{"formula": "Sc5Pt4Au", "sg": "P4/mmm", "xc": "r2SCAN meta-GGA", "volume [Å³/atom]": 18}
{"formula": "Al2SnO7B2", "sg": "R32, No. 155", "xc": "r2SCAN meta-GGA", "volume [Å³/atom]": 14}
{"formula": "MnMg30YO32", "sg": "P4/mmm, No. 123", "xc": "r²SCAN+U", "volume [Å³/atom]": 10}
{"formula": "Mn6BP", "sg": "C2, No. 5", "xc": "r2SCAN meta-GGA", "volume [Å³/atom]": 12}
{"formula": "AlNi4La", "sg": "Cmmm, No. 65", "xc": "r2SCAN meta-GGA", "volume [Å³/atom]": 15}
{"formula": "FeGeSi30", "sg": "P1", "xc": "r2SCAN meta-GGA", "volume [Å³/atom]": 20}
{"formula": "Pt12CaB6", "sg": "R-3m, No. 166", "xc": "r2SCAN meta-GGA", "volume [Å³/atom]": 15}
{"formula": "Ga8Cu3Ni2", "sg": "Cmmm, No. 65", "xc": "r2SCAN meta-GGA", "volume [Å³/atom]": 14}
{"formula": "Pt6RhNi2", "sg": "C2/m, No. 12", "xc": "r2SCAN meta-GGA", "volume [Å³/atom]": 14}
{"formula": "Zr2In", "sg": "C2/m", "xc": "r2SCAN meta-GGA", "volume [Å³/atom]": 23}
{"formula": "Pu2NpNa3Te6", "sg": "C2/m, No. 12", "xc": "r²SCAN+rVV10", "volume [Å³/atom]": 33}
{"formula": "Sn2In2RbBr7", "sg": "Imm2, No. 44", "xc": "r²SCAN+rVV10", "volume [Å³/atom]": 37}
{"formula": "GaInBa2O5", "sg": "Imma, No. 74", "xc": "r2SCAN meta-GGA", "volume [Å³/atom]": 16}
{"formula": "In2Au2Ag", "sg": "P4/mbm, No. 127", "xc": "r2SCAN meta-GGA", "volume [Å³/atom]": 21}
{"formula": "CoLaSi", "sg": "P4/nmm, No. 129", "xc": "r²SCAN+rVV10", "volume [Å³/atom]": 20}
{"formula": "Ni4SrAs2", "sg": "Cmmm, No. 65", "xc": "r2SCAN meta-GGA", "volume [Å³/atom]": 16}
{"formula": "CrNi2Te3", "sg": "P21/m, No. 11", "xc": "r²SCAN+rVV10", "volume [Å³/atom]": 22}
{"formula": "AgPtSc2", "sg": "Fm-3m, No. 225", "xc": "r2SCAN meta-GGA", "volume [Å³/atom]": 19}
{"formula": "AsP", "sg": "C2/m, No. 12", "xc": "r²SCAN+rVV10", "volume [Å³/atom]": 24}
{"formula": "NpUSbN2", "sg": "I4mm, No. 107", "xc": "r2SCAN meta-GGA", "volume [Å³/atom]": 19}
{"formula": "CsPbMn2Cl8", "sg": "P-3", "xc": "r²SCAN+U+rVV10", "volume [Å³/atom]": 29}
{"formula": "PuPdNiO6", "sg": "P-31c, No. 163", "xc": "r²SCAN+U", "volume [Å³/atom]": 12}
{"formula": "RhMnSb6", "sg": "C2/m, No. 12", "xc": "r²SCAN+rVV10", "volume [Å³/atom]": 26}
{"formula": "AgYSi", "sg": "P-62m, No. 189", "xc": "r2SCAN meta-GGA", "volume [Å³/atom]": 20}